DFT results

formula	space group	method	total magnetic moment per atom [μ_B/atom]
Be1 F5 Sb1	Pna2₁, #33	r2SCAN+rVV10	0.00